DFT results

We ran r²SCAN ΔSCF on r²SCAN+rVV10 geometries on a surface Mo atom (bonded to 10 Mo, and to Nb and Cl of the adsorbate; 0.1 Å above the adsorbate-free surface's top heavy atom; one of 4 alike) beside reacted NbCl5 (split into Cl2Nb (on Mo) and 3 × Cl (on Mo)) on bare Mo(110) (coverage 0.89 per nm²) (remark: its lab check passed, but had no case like this; other products may be lower) and found that its Mo 3d5/2 BE (vs. EF, one-point calibration to experiment) is 227.75 eV, its EB(Mo 3d5/2) − EB(substrate Mo 3d5/2) is -0.15 eV, its Mo 3d5/2 BE shift from the substrate line (initial-state part only) is -0.12 eV and its ΔBE_final(Mo 3d5/2) vs. substrate peak is -0.03 eV.

We ran PBEsol ΔSCF on r²SCAN+rVV10 geometries on a Mo atom (bonded to 5 Cl, and to 2 Si and 2 Ti of the surface) of intact adsorbed MoCl5 on pristine (001) facet of C54-type TiSi2 (adsorption density 0.64 nm⁻²) (remark: its lab check passed, but had no case like this; the thin slab distorts; the surface is metastable, as it has a lower form; its calibration, in a metal, may not carry over; at best metastable, as a reacted form is lower; about the mean of a spin-split line; less sure for a transition metal in a compound) and found that its Mo 3d5/2 BE (vs. EF, one-point calibration to experiment) is 228.08 eV.

When a Mo atom (in C10H26MoN3O; bonded to 3 N and O, and to O of the surface) of the adsorbed product of the step O-Mo(NtBu)2(NMe2)* + H2O → O-Mo(NtBu)(NHtBu)(NMe2)(OH)* (earlier: Mo(NtBu)2(NMe2)2 binds at O-H and loses NMe2 as HNMe2) on α-cristobalite SiO2(101) surface with 4.9 single silanol groups per nm² (adsorption density 0.61 nm⁻²) is calculated with PBEsol ΔSCF on r²SCAN+rVV10 geometries (remark: its lab check passed, but had no case like this; its calibration, in a metal, may not carry over; the product may have lower forms; functionals disagree widely; less sure for a transition metal in a compound), the Mo 3d5/2 BE (vs. E_vac of the adsorbate-free surface, one-point calibration to experiment) is 236.46 eV.